Computed values

Crystal, Space group, Case, Method, Remark, Result
SnGe3O8, P2, +2% uniaxial deformation along [001], DFT (r2SCAN), doubtful, hole conductivity effective mass (directional harmonic mean) 2.021 mₑ
MnSr2O4, I4/mmm, -, DFT-PBE, doubtful, hole conductivity effective mass (directional harmonic mean) 1.842 mₑ
Ga4AlP5, Cm, +2% biaxial strain in the (001) plane, DFT-PBEsol, -, hole conductivity effective mass (directional harmonic mean) 0.202 mₑ
Ga2B3N3P2, Cm, at 5 GPa, DFT-PBE, -, hole conductivity effective mass (directional harmonic mean) 0.372 mₑ
rock-salt SrTe, -, +1.5% (001) biaxial strain, SCAN, -, hole conductivity effective mass (directional harmonic mean) 0.389 mₑ; ΔE vs. the undeformed cell 4.450 meV per atom; ⟨σ_∥⟩ (tension positive) 1.238 GPa
InAlSb2, P3m1, +1% uniaxial strain along [11-20], DFT (LDA), -, hole conductivity effective mass (directional harmonic mean) 0.095 mₑ; ΔE vs. the undeformed cell 0.695 meV per atom; tension-positive uniaxial stress 0.714 GPa
Pb2ZrSnO6, I4/m, -, mBJ, -, hole conductivity effective mass (directional harmonic mean) 0.940 mₑ
AlGaSc2O6, Cm, at the lattice parameters of In2GaAlO6, DFT (r2SCAN), doubtful, hole conductivity effective mass (directional harmonic mean) 2.455 mₑ